Calculated properties

With r²SCAN+rVV10, we obtain for U3LaCs4Se8 in R-3m, No. 166 a site moments (La) of 0.04 μB.
With r2SCAN, we obtain for RuHfSr3O7 in I4mm, No. 107 a site moments (Ru) of 1.19 μB.
Calculations on Np2Cl8F in P-1, No. 2 with r²SCAN+rVV10 yield a site moments (Np) of 2.38 μB.
Calculations on Al4IrFe3 in Pmmm, No. 47 with r2SCAN yield a site moments (Ir) of -0.09 μB.
Calculations on Y5Ru2In in I4/mcm with r2SCAN yield a site moments (Ru) of -0.04 μB.
Calculations on TiPbTlBr6 in P1, No. 1 with r²SCAN+U+rVV10 yield a site moments (Ti) of 0.87 μB.
With r2SCAN, we obtain for Al2IrCo3Mn2 in P-4m2, No. 115 a site moments (Mn) of 3.00 μB and a site moments (Al) of -0.09 μB.
Calculations on PuHgLi2Cl8 in P2/m, No. 10 with r²SCAN+rVV10 yield a site moments (Pu) of 3.85 μB.
With r2SCAN, we obtain for Ir3Sr2O9 in I23, No. 197 a site moments (Ir) of 0.29 μB.
With r2SCAN, we obtain for Zr2Sc6La in P-6m2, No. 187 a site moments (La) of 0.08 μB.
Calculations on VMnNaCl6 in P-31c, No. 163 with r²SCAN+U yield a site moments (Mn) of 4.50 μB and a site moments (V) of 1.77 μB.
With r2SCAN, we obtain for Mo4YbK5O16 in C2/c, No. 15 a site moments (Yb) of 0.94 μB.
Calculations on CoNbTi2 in P4/mmm, No. 123 with r2SCAN yield a site moments (Ti) of -0.11 μB, a site moments (Nb) of -0.04 μB and a site moments (Co) of 1.34 μB.
Calculations on IrRh6Ni5 in Cmmm, No. 65 with r2SCAN yield a site moments (Ir) of 0.36 μB.
Calculations on AmLiRb2Br6 in Fm-3m, No. 225 with r²SCAN+rVV10 yield a site moments (Am) of 5.82 μB.
Calculations on CoFeHfSc in P4mm, No. 99 with r2SCAN yield a site moments (Sc) of -0.06 μB, a site moments (Hf) of -0.04 μB, a site moments (Fe) of -0.60 μB and a site moments (Co) of 1.12 μB.
With r2SCAN, we obtain for Hf2Ce2O5S2 in I4/mmm, No. 139 a site moments (Ce) of 0.96 μB.
With r2SCAN, we obtain for triiron aluminide (Fe3Al) in I4/mmm, No. 139 a site moments (Al) of -0.14 μB.
With r2SCAN, we obtain for Na2Cr2US6 in C2/m a site moments (Cr) of 2.83 μB and a site moments (U) of 1.89 μB.
With r2SCAN, we obtain for Co5Si3 in P6_3/mcm, No. 193 a site moments (Si) of -0.03 μB.
Calculations on Ni5Cr in P-62m, No. 189 with r2SCAN yield a site moments (Cr) of 2.37 μB.
With r2SCAN, we obtain for Ba7RhB6O18 in R-3, No. 148 a site moments (Rh) of 0.52 μB.
Calculations on MgCd2PuO6 in R3 with r²SCAN+U yield a site moments (Pu) of 2.17 μB.
Calculations on GdRbFr2F6 in Fm-3m, No. 225 with r2SCAN yield a site moments (Gd) of 6.83 μB.
Calculations on CuRb3F5 in P4/mbm, No. 127 with r2SCAN yield a site moments (Cu) of 0.73 μB.
With r2SCAN, we obtain for PuRbCsO3 in C2/c, No. 15 a site moments (Pu) of 3.33 μB.
Calculations on double perovskite ReCaSr2O6 with r2SCAN yield a site moments (Re) of 0.43 μB.
With r²SCAN+rVV10, we obtain for Pd2NaRb3As2 in Pm, No. 6 a site moments (Pd) of 0.06 μB.
Calculations on C12H20N14Ni in P-1, No. 2 with r²SCAN+rVV10 yield a site moments (Ni) of 1.60 μB.
Calculations on HgCu2Tl3F9 in P-3m1, No. 164 with r2SCAN yield a site moments (Cu) of 0.76 μB.
With r2SCAN, we obtain for AlRuU in P-62m, No. 189 a site moments (U) of 1.90 μB.
With r²SCAN+U, we obtain for WSrF6 in R-3, No. 148 a site moments (W) of 0.96 μB.